{"compound": "amorphous InGaZnO4 (cooled at 3 K/ps)", "system": "O atom (bonded to 1 In, 1 Ga and 1 Zn; to 1 Ga and 2 Zn without the defect; 2.86 Å from the defect) at interstitial H (charge -1; as H on metal; nearest metals Zn at 1.7 Å, Ga at 1.8 Å, Ga at 3.0 Å, Zn at 3.3 Å and Ga at 3.3 Å)", "method": "LAK on r2SCAN geometries", "remark": "such values missed their lab check; a learned potential made the glass; usually not the lowest form at this charge; includes a lasting rearrangement of the glass; the sign means little, as η is near 1", "NQCC C_Q for ¹⁷O [MHz]": -2.68}
{"compound": "amorphous In-Ga-Zn-O (In:Ga:Zn = 1:3:2)", "system": "O atom (bonded to 2 Ga and 1 Zn; 3.64 Å from the defect) at interstitial H (charge +1; as a hydroxyl; nearest metals Zn at 2.4 Å, Ga at 2.4 Å, In at 2.7 Å, Zn at 3.1 Å and In at 3.1 Å)", "method": "LAK on r2SCAN geometries", "remark": "such values missed their lab check; a learned potential made the glass", "NQCC C_Q for ¹⁷O [MHz]": 5.21}